Compound	Symmetry	System	Theory	Remark	Result
RuIr4Ni5	P3m1	-	TM	-	average DOS within approximately ±0.2 eV of the Fermi level 1.419 states/eV per atom; spin polarization around the Fermi energy -23.26 %; maximum site-projected spin moment 0.707 Bohr magnetons
SnGe7C2	I-4m2	+1.5% uniaxial strain along [100], other dimensions held	PBEsol	doubtful	average DOS within approximately ±0.2 eV of the Fermi level 0.174 states/eV per atom